## gaseous ZrMeF, name: fluoro(methyl)zirconium
B2GP-PLYP-D3(BJ)//ωB97X-D3(BJ) results
remark: not checked against measurements; a ground state's spin is unsure; spin-contaminated
vertical electron affinity: 0.72 eV
AEA: 0.80 eV

## gaseous PdF2, name: palladium difluoride
r²SCAN-D4//ωB97X-D3(BJ) results
remark: not checked against measurements; a ground state's spin is unsure; an electronic state is unsure
vertical electron affinity: 2.97 eV

## gaseous RuF6, name: ruthenium hexafluoride
B2GP-PLYP-D3(BJ)//ωB97X-D3(BJ) results
remark: not checked against measurements
vertical electron affinity: 6.12 eV
AEA: 6.50 eV
negative-ion vertical detachment energy: 6.54 eV

## gaseous Ru(allyl)I(CO), name: (allyl)(carbonyl)iodoruthenium
r²SCAN-D4//ωB97X-D3(BJ) results
remark: not checked against measurements; probably a little low, as the bonds to iodine come out too short
vertical electron affinity: 0.92 eV
negative-ion vertical detachment energy: 2.80 eV

## gaseous Ir(NMe2), name: (dimethylamido)iridium
B2GP-PLYP-D3(BJ)//ωB97X-D3(BJ) results
remark: not checked against measurements; spin-contaminated
vertical electron affinity: 0.62 eV
AEA: 0.75 eV
negative-ion vertical detachment energy: 0.97 eV

## gaseous SnClI, name: chloroiodotin
B2GP-PLYP-D3(BJ)//ωB97X-D3(BJ) results
remark: not checked against measurements; probably a little low, as the bonds to iodine come out too short
vertical electron affinity: 1.45 eV
negative-ion vertical detachment energy: 1.78 eV

## gaseous Co(OH)2, name: dihydroxocobalt
CCSD(T)//ωB97X-D3(BJ) results
remark: not checked against measurements; spin-contaminated
vertical electron affinity: 1.11 eV
AEA: 1.31 eV
negative-ion vertical detachment energy: 1.59 eV

## gaseous Co(EtCp), name: (ethylcyclopentadienyl)cobalt
ωB97M-V//ωB97X-D3(BJ) results
remark: not checked against measurements
vertical electron affinity: 0.56 eV
AEA: 0.66 eV
negative-ion vertical detachment energy: 0.67 eV

## gaseous CoI3, name: cobalt triiodide
PBE0-D3(BJ)//ωB97X-D3(BJ) results
remark: not checked against measurements; not a one-electron transition, so may not be a spectrum's first strong band; probably a little low, as the bonds to iodine come out too short
vertical electron affinity: 3.97 eV
negative-ion vertical detachment energy: 4.36 eV

## gaseous InMeI, name: iodo(methyl)indium
B2GP-PLYP-D3(BJ)//ωB97X-D3(BJ) results
remark: not checked against measurements; probably a little low, as the bonds to iodine come out too short
vertical electron affinity: 1.67 eV
negative-ion vertical detachment energy: 2.44 eV

## gaseous MoBr, name: molybdenum monobromide
B2GP-PLYP-D3(BJ)//ωB97X-D3(BJ) results
remark: not checked against measurements
vertical electron affinity: 1.02 eV
AEA: 1.20 eV
negative-ion vertical detachment energy: 1.35 eV

## gaseous Mo(MeCp), name: (methylcyclopentadienyl)molybdenum
B2GP-PLYP-D3(BJ)//ωB97X-D3(BJ) results
remark: not checked against measurements
vertical electron affinity: 0.77 eV
AEA: 0.93 eV
negative-ion vertical detachment energy: 1.03 eV

## gaseous AlFI2, name: fluorodiiodoaluminium
r²SCAN-D4//ωB97X-D3(BJ) results
remark: not checked against measurements
vertical electron affinity: 0.36 eV
AEA: 1.68 eV
negative-ion vertical detachment energy: 2.66 eV

## gaseous CoF(NH2), name: amidofluorocobalt
CCSD(T)//ωB97X-D3(BJ) results
remark: not checked against measurements; spin-contaminated
vertical electron affinity: 1.39 eV
AEA: 1.45 eV
negative-ion vertical detachment energy: 1.61 eV

## gaseous B2Br4, name: diboron tetrabromide
ωB97M-V//ωB97X-D3(BJ) results
remark: not checked against measurements
vertical electron affinity: 0.67 eV
AEA: 2.10 eV
negative-ion vertical detachment energy: 2.52 eV

## gaseous AsI2, name: arsenic diiodide
B2GP-PLYP-D3(BJ)//ωB97X-D3(BJ) results
remark: not checked against measurements; probably a little low, as the bonds to iodine come out too short
vertical electron affinity: 1.82 eV

## gaseous NiF3, name: nickel trifluoride
r²SCAN-D4//ωB97X-D3(BJ) results
remark: not checked against measurements
vertical electron affinity: 3.63 eV
AEA: 4.06 eV
negative-ion vertical detachment energy: 4.52 eV

## gaseous Ni(CO), name: carbonylnickel
B2GP-PLYP-D3(BJ)//ωB97X-D3(BJ) results
remark: not checked against measurements
vertical electron affinity: 0.54 eV
AEA: 0.69 eV
negative-ion vertical detachment energy: 0.67 eV

## gaseous Ti(MeCp)I3, name: triiodo(methylcyclopentadienyl)titanium
PBE0-D3(BJ)//ωB97X-D3(BJ) results
remark: not checked against measurements; probably a little low, as the bonds to iodine come out too short
vertical electron affinity: 2.10 eV
negative-ion vertical detachment energy: 2.64 eV

## gaseous Mo(MeCp)(CO)2, name: dicarbonyl(methylcyclopentadienyl)molybdenum
ωB97M-V//ωB97X-D3(BJ) results
remark: not checked against measurements
vertical electron affinity: 1.26 eV
AEA: 1.43 eV
negative-ion vertical detachment energy: 1.80 eV

## gaseous TiClBr2, name: dibromochlorotitanium
CCSD(T)//ωB97X-D3(BJ) results
remark: not checked against measurements
vertical electron affinity: 1.76 eV
AEA: 2.13 eV
negative-ion vertical detachment energy: 2.60 eV

## gaseous Mo(CO)2, name: dicarbonylmolybdenum
PBE0-D3(BJ)//ωB97X-D3(BJ) results
remark: not checked against measurements; a ground state's spin is unsure
vertical electron affinity: 1.11 eV
AEA: 1.27 eV

## gaseous TaI4, name: tantalum tetraiodide
ωB97M-V//ωB97X-D3(BJ) results
remark: not checked against measurements; probably a little low, as the bonds to iodine come out too short
vertical electron affinity: 2.30 eV
negative-ion vertical detachment energy: 2.69 eV

## gaseous CuI2, name: copper diiodide
ωB97M-V//ωB97X-D3(BJ) results
remark: not checked against measurements; the double hybrid and the other functionals disagree; probably a little low, as the bonds to iodine come out too short
vertical electron affinity: 4.13 eV
negative-ion vertical detachment energy: 4.25 eV